DFT results

| formula | space group | system | theory | remark | result | measured |
|---|---|---|---|---|---|---|
| ordered In$_{0.5}$Al$_{0.5}$As$_{0.25}$Sb$_{0.75}$ | Amm2 | - | PBEsol | - | K$_0$ 48 GPa | - |
| SnSi4C5 | R3m | N substituting for C (site 4 of 5), 1 in 20 | LDA | - | calculated largest E$_g$ near the Fermi energy 0.296 eV; calculated HOMO-LUMO energy gap ΔE$_{HL}$ 0.000 eV | - |
| MoSi$_4$C$_5$ | R3m | neutral C on the Si site (site 4 of 4), 40-atom cell | LDA | - | mean density of states in a window of roughly ±0.4 eV centred on E$_F$ 0.197 states/eV per atom | - |
| CdP2 | I4122 | - | r²SCAN | - | elastic stiffness c44 41.38 GPa; Poisson's ratio ν$_H$ in the Hill approximation 0.271 | - |
| Cu2GeTe3 | Imm2 | - | rev-vdW-DF2 | doubtful: it includes the strain energy of another functional's geometry | formation energy per atom -0.02 eV atom⁻¹ | Cu2GeTe3 (phase not stated): formation enthalpy = -92 kJ/mol (298 K, EMF) |
| GeCSi10 | Cm | - | PBE | - | transverse sound velocity v$_t$ of the polycrystalline aggregate 4.925 km s⁻¹; Debye temperature Θ$_D$ from the average sound velocity 608.8 K | - |
| HfCd | P4/nmm | - | PBE | doubtful: it includes the strain energy of another functional's geometry | formation energy per atom -0.06 eV atom⁻¹ | - |
| GaAl$_5$PAs$_5$ | P3m1 | neutral Al-site vacancy (site 5 of 5), 36-atom cell | PBE | - | mean density of states in a window of roughly ±0.4 eV centred on E$_F$ 0.354 states/eV per atom | - |
| PdNi$_3$ | - | (110) surface slab, about 8 Å thick ({111} on the underlying cubic axes) | PBEsol | - | work function φ 5.20 eV | - |
| ordered Hf$_{0.25}$Ti$_{0.75}$ | - | (0001) surface slab, about 9 Å thick | LDA | - | mean density of states in a window of roughly ±0.2 eV centred on E$_F$ 1.571 states/eV per atom | - |
| Sr$_2$FeO$_4$ | - | (001) surface slab, about 12 Å thick (on the ordered crystal's own axes), with Pb for the outermost Sr | PBE | - | max. atomic spin moment m$_s$ 2.703 μ_B | - |
| (010)-oriented SnSi$_2$CGe$_2$ surface | Imm2 | 5.8 Å film | PET-OMat-S (machine-learned potential) | - | surface energy per unit area 0.93 J m-2 | - |